| Compound | Symmetry | System | Theory | Remark | Result |
|---|---|---|---|---|---|
| SrCu6F8 | R-3 | +2.25% biaxial strain in the (0001) plane | MACE-MPA-0 (machine-learned potential) | - | energy relative to the unstrained structure 2.903 meV per atom; average in-plane stress (tensile positive) 1.550 GPa |
| UFe4Si4 | #87 | (001) biaxial strain, ε = +1.2% | PET-OMat-S (machine-learned potential) | not the ground state | energy relative to the unstrained structure 4.095 meV per atom; average in-plane stress (tensile positive) 3.875 GPa |
| TiVN2 | #166 | -2.25% (0001) biaxial strain, out-of-plane dimension fixed | GFN1-xTB (tight binding) | - | energy relative to the unstrained structure 13.46 meV per atom; average in-plane stress (tensile positive) -13.15 GPa |
| YSc3Pd8Cu4 | Immm | +1.5% uniaxial strain along [001] | PET-OMat-S (machine-learned potential) | - | energy relative to the unstrained structure 1.310 meV per atom; tension-positive uniaxial stress 1.780 GPa |
| Mg2LaAs2 | #164 | (0001) biaxial strain, ε = +3% | mBEEF | doubtful | energy relative to the unstrained structure 14.62 meV per atom |
| Ti4TaAl5 | #123 | +1.6% (001) biaxial strain, out-of-plane dimension fixed | MACE-MPA-0 (machine-learned potential) | - | energy relative to the unstrained structure 7.668 meV per atom; average in-plane stress (tensile positive) 4.547 GPa |
| Ge6SSe3Te2 | P3m1 | +3% biaxial strain in the (0001) plane | PET-MAD-S 1.6 (machine-learned potential) | - | energy relative to the unstrained structure 9.832 meV per atom; average in-plane stress (tensile positive) 2.203 GPa |
| ordered Cd0.75Zn0.25S0.5Te0.5 | #160 | (0001) biaxial strain, ε = +1% | optB88-vdW | - | energy relative to the unstrained structure 1.760 meV per atom; average in-plane stress (tensile positive) 0.804 GPa |
| ordered Si4Sn0.5Ge2.5C | #42 | sheared by +2.25% between the [100] and [010] axes | PET-OMat-S (machine-learned potential) | - | energy relative to the unstrained structure 1.299 meV per atom; τ_shear 0.925 GPa |
| Ca2Ni6SnC | #166 | (0001) biaxial strain, ε = +2.4% | SevenNet-0 (machine-learned potential) | - | energy relative to the unstrained structure 5.336 meV per atom; average in-plane stress (tensile positive) 2.201 GPa |
| LiNbPt2 | #123 | (001) biaxial strain, ε = +2% | SevenNet-0 (machine-learned potential) | - | energy relative to the unstrained structure 6.691 meV per atom; average in-plane stress (tensile positive) 3.328 GPa |
| TiCo6Al6 | Immm | -1% biaxial strain in the (001) plane | SevenNet-l3i5 (machine-learned potential) | - | energy relative to the unstrained structure 2.319 meV per atom; average in-plane stress (tensile positive) -2.954 GPa |
| CdZn2STe2 | #21 | (001) biaxial strain, ε = -1% | MACE-MPA-0 (machine-learned potential) | - | energy relative to the unstrained structure 0.964 meV per atom; average in-plane stress (tensile positive) -0.617 GPa |
| V2Cu3Ni3 | #47 | uniaxially strained by +2.4% along [010] | PET-OMat-S (machine-learned potential) | doubtful: it relaxed to a cell whose proportions differ from the given one's by over 8% | energy relative to the unstrained structure 1.377 meV per atom; tension-positive uniaxial stress 1.432 GPa |
| NaTiSe4 | #14 | +3% (010) biaxial strain, out-of-plane dimension fixed | DFT-r2SCAN | - | energy relative to the unstrained structure 8.506 meV per atom; average in-plane stress (tensile positive) 1.697 GPa |
| AgHF2 (silver bifluoride) | #194 | (0001) biaxial strain, ε = +2.4% | MACE-MPA-0 (machine-learned potential) | - | energy relative to the unstrained structure 1.326 meV per atom; average in-plane stress (tensile positive) 0.598 GPa |
| kotulskite (palladium monotelluride) | - | sheared by +1.5% between the [1-100] and [0001] axes | SevenNet-0 (machine-learned potential) | - | energy relative to the unstrained structure 0.171 meV per atom; τ_shear 0.161 GPa |
| BeHg4Te5 | #82 | (001) biaxial strain, ε = +2.4% | PET-OMat-S (machine-learned potential) | - | energy relative to the unstrained structure 4.722 meV per atom; average in-plane stress (tensile positive) 0.934 GPa |
| Fe5Co3NiPd | #8 | uniaxially strained by +0.75% along [010] | EAM (force field) | - | energy relative to the unstrained structure 0.338 meV per atom; tension-positive uniaxial stress 1.212 GPa |
| In2AlTeSe2 | #8 | (001) biaxial strain, ε = -2% | PET-OMAD-S+D3(BJ) (machine-learned potential) | - | energy relative to the unstrained structure 6.205 meV per atom; average in-plane stress (tensile positive) -1.835 GPa |
| perovskite potassium nickel trifluoride | - | (001) biaxial strain, ε = -1.5% | SevenNet-l3i5 (machine-learned potential) | - | energy relative to the unstrained structure 3.083 meV per atom; average in-plane stress (tensile positive) -2.514 GPa |
| La2Pt4InSi3 | #115 | (001) biaxial strain, ε = +1% | MACE-MPA-0 (machine-learned potential) | - | energy relative to the unstrained structure 1.268 meV per atom; average in-plane stress (tensile positive) 1.034 GPa |
| α-germanium selenide | - | (001) biaxial strain, ε = -3% | rev-vdW-DF2 | - | energy relative to the unstrained structure 6.085 meV per atom; average in-plane stress (tensile positive) -1.411 GPa |
| Nb2TiN3 | #71 | (100) biaxial strain, ε = -3% | PET-OMat-S (machine-learned potential) | - | energy relative to the unstrained structure 30.05 meV per atom; average in-plane stress (tensile positive) -15.52 GPa |
| LaBiS | #129 | (001) biaxial strain, ε = -0.8% | DFT-PBEsol | - | energy relative to the unstrained structure 2.320 meV per atom; average in-plane stress (tensile positive) -1.603 GPa |
| PdPbI6 | #166 | (0001) biaxial strain, ε = +0.75% | PET-MAD-S 1.6 (machine-learned potential) | - | energy relative to the unstrained structure 0.274 meV per atom; average in-plane stress (tensile positive) 0.141 GPa |
| Nb3MoRu2 | P4/mmm | -1% biaxial strain in the (001) plane | MACE-MPA-0 (machine-learned potential) | - | energy relative to the unstrained structure 3.440 meV per atom; average in-plane stress (tensile positive) -3.269 GPa |
| Sb2Se2Te | R-3m | +1% uniaxial strain along [0001] | rVV10 | - | energy relative to the unstrained structure 0.316 meV per atom; tension-positive uniaxial stress 0.338 GPa |
| chalcopyrite-type zinc silicon phosphide | - | (001) biaxial strain, ε = +1.6% | PET-OMat-S+D3(BJ) (machine-learned potential) | - | energy relative to the unstrained structure 4.227 meV per atom; average in-plane stress (tensile positive) 2.174 GPa |
| NbSe2Cl2 | - | 2D sheet, uniaxial strain of -2% in the sheet plane, transverse to the shortest primitive vector | DFT-PBEsol | - | energy relative to the unstrained structure 2.283 meV per atom; 2D uniaxial stress σ (positive in tension) -1.043 N/m |
| C6H9N3S2 | P21 | +2.4% biaxial strain in the (001) plane | r²SCAN+D3(BJ)-ATM | - | energy relative to the unstrained structure 0.508 meV per atom; average in-plane stress (tensile positive) 0.410 GPa |
| AgSbSe | Pnma | -0.8% uniaxial strain along [001] | DFT-PBEsol | - | energy relative to the unstrained structure 0.142 meV per atom; tension-positive uniaxial stress -0.191 GPa |